DFT results

[r2SCAN meta-GGA] orthorhombic TiVNi₂Si₂Ge₂ (Fmmm, #69) (remark: doubtful: the cell and its end members may not have kept one structure): enthalpy of mixing ΔH_mix from the I4/mmm end members TiVNi₂Si₄ and TiVNi₂Ge₄ = 20.55 meV atom⁻¹